Compound; Space group; Method; Superconducting temperature at other mu star (0.10) [K]; Superconducting temperature at other mu star (0.16) [K]
YRu₃B₂; P6/mmm, #191; DFT (r2SCAN); 4.7; 2.3
MgNiGa₂; Cmcm, #63; DFT (r2SCAN); 0.25; 0.00
delta-Ni₂Al₃; P3̄m1, #164; DFT (r2SCAN); 0.00; 0.00
Zr₃C₂N; P3̄m1, #164; DFT (r2SCAN); 0.28; 0.00
A15 V3Ir; Pm-3n; DFT (r2SCAN); 0.00; 0.00
Ru5Si3; Pbam; DFT (r2SCAN); 5.8; 2.9
Zr₃NbC₂N₂; R3̄m, #166; DFT (r2SCAN); 13; 7.0
Sc₃As₂S; Immm, #71; DFT (r2SCAN); 0.00; 0.00
Sr₃Ir₄Ga₄; I4̄3m, #217; PBEsol + SOC; 1.7; 0.55
Ta₃Si; P4₂/n, #86; DFT-PBEsol; 0.30; 0.00
L10 PtZn; P4/mmm; PBEsol + SOC; 0.00; 0.00
Zr₆Pd₇Al₁₆; Fm3̄m, #225; DFT (r2SCAN); 0.15; 0.00
NiRhP; P4/nmm, #129; DFT (r2SCAN); 0.00; 0.00
Y3Ir2AuIn3; P-62m; DFT (r2SCAN); 3.0; 1.4
Zr₄Sb₂AsP; P3̄m1, #164; DFT (r2SCAN); 0.00; 0.00
SrRu₂P₂; I4/mmm, #139; DFT (r2SCAN); 0.00; 0.00
TaNb₂Mo₃; P4/mmm, #123; PBEsol + SOC; 0.00; 0.00
CaSb2; P21/m; PBEsol + SOC; 0.69; 0.15
BaMg₄In₈; I4/mmm, #139; DFT (r2SCAN); 1.9; 0.80
CuTi4S8; F-43m; DFT (r2SCAN); 2.6; 0.75
CaPd2Si2; I4/mmm; DFT (r2SCAN); 1.2; 0.25
HfNb₁₅; Pm3̄m, #221; PBEsol + SOC; 18; 14
ZrTiAs; I4/mmm; DFT (r2SCAN); 0.00; 0.00
FeAl₃Si₂; Pbcn, #60; DFT (r2SCAN); 3.5; 1.1
Ti2Rh; I4/mmm; DFT (r2SCAN); 0.00; 0.00
La₆Sn₃O₂; I4/mmm, #139; PBEsol + SOC; 0.00; 0.00
Y3Cu4Ge4; Immm; DFT (r2SCAN); 0.00; 0.00
NaBa₂O; Cmme, #67; DFT (r2SCAN); 0.00; 0.00
MoB₃; R3̄m, #166; DFT (r2SCAN); 0.00; 0.00
Mg₂PtAg; Fm3̄m, #225; DFT (r2SCAN); 0.00; 0.00
LaOs2Si2; I4/mmm; PBEsol + SOC; 0.00; 0.00
YNi₂B₂C; I4/mmm, #139; DFT (r2SCAN); 11; 6.3